First-principles data

Q: What does DFT-r2SCAN give for the (01-11) Al2Ca3Si6 surface (P-3m1)?
A: The E_surf is 0.8 J m-2.